| Crystal | Symmetry | System | Method | Remark | Result |
|---|---|---|---|---|---|
| Ag3In | Pmmn | (001) surface, 15.3 Å film | r²SCAN | - | mean distance to the nearest neighbour 2.904 Å; distance between the film's outermost nuclei 13.53 Å; shortest distance between two atoms 2.877 Å |
| (100)-oriented CeIr₂Sn₂ surface | P4/nmm, tetragonal | slab thickness = 4.4 Å | GGA-PBEsol | - | mean distance to the nearest neighbour 2.629 Å; distance between the film's outermost nuclei 3.587 Å; shortest distance between two atoms 2.569 Å |
| (100)-oriented Na₂CdTiO₄ surface | I4̄, tetragonal | slab thickness = 10.2 Å | HSE | - | mean distance to the nearest neighbour 1.952 Å; distance between the film's outermost nuclei 9.406 Å; shortest distance between two atoms 1.726 Å |
| (101̄0)-oriented CdGa₂HfO₆ surface | P3̄m1, trigonal | slab thickness = 5.9 Å | HSE | - | mean distance to the nearest neighbour 1.930 Å; distance between the film's outermost nuclei 5.100 Å; shortest distance between two atoms 1.751 Å |
| InGaBi₂ | - | film with its surfaces parallel to the (110) planes, thickness ≈ 13 Å, indices referred to the ordered cell, Sb substituted for the outermost Bi | GGA-PBEsol | - | mean distance to the nearest neighbour 2.835 Å; height between the outermost atoms 10.62 Å; distance from a replaced site to the nearest atom of the rest of the film 2.714 Å |
| (112̄0)-oriented LaAuAs surface | P6₃/mmc, hexagonal | slab thickness = 8.8 Å | GGA-PBEsol | - | mean distance to the nearest neighbour 2.760 Å; distance between the film's outermost nuclei 6.973 Å; shortest distance between two atoms 2.470 Å |
| FeWO₄Cl | P4/nmm, tetragonal | isolated sheet, 2-layer | r2SCAN+rVV10 | not the ground state | mean distance to the nearest neighbour 1.856 Å; height between the outermost atoms 12.79 Å; mean spacing of the layers 5.384 Å |
| (100)-oriented Cd₂ZnSeTe₂ surface | I4̄m2, tetragonal | slab thickness = 4.4 Å | HSE | - | mean distance to the nearest neighbour 2.591 Å; distance between the film's outermost nuclei 2.878 Å; shortest distance between two atoms 2.568 Å |
| LaNi3Zn2 | - | (110) film, about 12 Å thick (on the ordered crystal's own axes), with Co for the outermost Ni | GGA-PBEsol | - | mean distance to the nearest neighbour 2.421 Å; height between the outermost atoms 10.55 Å; distance from a replaced site to the nearest atom of the rest of the film 2.210 Å |
| (100)-oriented CeRh₂Sn₂ surface | P4/nmm, tetragonal | slab thickness = 8.8 Å | GGA-PBEsol | - | mean distance to the nearest neighbour 2.686 Å; distance between the film's outermost nuclei 7.521 Å; shortest distance between two atoms 2.615 Å |
| (100)-oriented RbLi₂F₃ surface | I4/mmm, tetragonal | slab thickness = 5.8 Å | HSE | - | mean distance to the nearest neighbour 2.026 Å; distance between the film's outermost nuclei 4.011 Å; shortest distance between two atoms 1.797 Å |
| (100)-oriented In₂Al₃Sb₅ surface | I4̄m2, tetragonal | slab thickness = 8.9 Å | HSE | - | mean distance to the nearest neighbour 2.696 Å; distance between the film's outermost nuclei 7.681 Å; shortest distance between two atoms 2.640 Å |
| Ti4AuGaC2 | P-6m2 | (11-20) surface, 7.6 Å film | r²SCAN | - | mean distance to the nearest neighbour 2.221 Å; distance between the film's outermost nuclei 6.569 Å; shortest distance between two atoms 2.011 Å |
| (010)-oriented Pb₅CdS₆ surface | C2/m, monoclinic | slab thickness = 12.3 Å | HSE | - | mean distance to the nearest neighbour 2.687 Å; distance between the film's outermost nuclei 10.65 Å; shortest distance between two atoms 2.499 Å |
| RbI3 | Pnma | (010) surface, 13.1 Å film | HSE | - | mean distance to the nearest neighbour 3.113 Å; distance between the film's outermost nuclei 10.82 Å; shortest distance between two atoms 2.840 Å |
| (110)-oriented TiMoN surface | I4₁md, tetragonal | slab thickness = 7.4 Å | r²SCAN | - | mean distance to the nearest neighbour 1.988 Å; distance between the film's outermost nuclei 6.032 Å; shortest distance between two atoms 1.852 Å |
| (100)-oriented VTe₄ surface | P4/mcc, tetragonal | slab thickness = 6.4 Å | GGA-PBEsol | - | mean distance to the nearest neighbour 2.768 Å; distance between the film's outermost nuclei 4.079 Å; shortest distance between two atoms 2.732 Å |
| (001)-oriented CrAl₈ surface | I4/mmm, tetragonal | slab thickness = 3.9 Å | r²SCAN | - | mean distance to the nearest neighbour 2.742 Å; distance between the film's outermost nuclei 2.233 Å; shortest distance between two atoms 2.728 Å |
| (100)-oriented Y₂ScGe₂ surface | P4/mbm, tetragonal | slab thickness = 14.5 Å | r²SCAN | - | mean distance to the nearest neighbour 2.796 Å; distance between the film's outermost nuclei 13.39 Å; shortest distance between two atoms 2.553 Å |
| (110)-oriented W₄Rh₅Zn surface | P4/mmm, tetragonal | slab thickness = 5.8 Å | r²SCAN | - | mean distance to the nearest neighbour 2.638 Å; distance between the film's outermost nuclei 4.219 Å; shortest distance between two atoms 2.569 Å |
| (010)-oriented Pb₂CdSeTe₂ surface | Imm2, orthorhombic | slab thickness = 6.2 Å | r²SCAN | - | mean distance to the nearest neighbour 2.882 Å; distance between the film's outermost nuclei 4.226 Å; shortest distance between two atoms 2.809 Å |
| (110)-oriented HfZrAuAg surface | P4mm, tetragonal | slab thickness = 4.9 Å | r²SCAN | - | mean distance to the nearest neighbour 2.794 Å; distance between the film's outermost nuclei 2.847 Å; shortest distance between two atoms 2.714 Å |
| (010)-oriented MnOF₂ surface | P2₁/c, monoclinic | slab thickness = 4.9 Å | r²SCAN | - | mean distance to the nearest neighbour 1.748 Å; distance between the film's outermost nuclei 3.884 Å; shortest distance between two atoms 1.312 Å |
| SrCaGe | F-43m | (110) surface, 7.8 Å film | r²SCAN | - | mean distance to the nearest neighbour 3.114 Å; distance between the film's outermost nuclei 5.452 Å; shortest distance between two atoms 3.038 Å |